At the DFT (PBEsol) level, Sn2AsTe in R-3m shows a bulk resistivity × MFP, c direction of 11.39 10⁻¹⁶ Ω m². According to CAM-B3LYP+SOC, KAg2PTe4 in I-42m has an atomic volume of 34.3 Å³/atom. At the DFT (PBEsol) level, Ti₄NiCu₃ in #99 shows a compression modulus of 152 GPa. According to B3PW91, YInAl₂N₄ in #82 (+4.5% biaxial strain in the (001) plane, other dimensions held) has a computed band gap Eg of 2.83 eV.